With ωB97M(2)//PBE0-D3(BJ), we obtain for the gas-phase reaction Al(iPr-amd)(CH3)2 → Al(CH3)3 + CH3CH(CH3)NCNCH(CH3)CH3 (iPr-amd: N,N'-diisopropylacetamidinate) (remark: the same calculation in ωB97M-V missed its lab check on main-group barriers; the saddle lies below the separated products; a bond opens before this saddle, over an unknown barrier) a ΔH‡_298 (single step) of 252.8 kJ/mol.
Calculations on the gas-phase reaction SnH3(OtBu) → SnH3(OH) + Me2C=CH2 with PBE0-D3(BJ) (remark: not checked against measurements) yield a ΔH^‡(298 K), single step of 234.6 kJ/mol and a STS − S_reactants at 298 K and 1 bar, single step of 18 J/(mol K).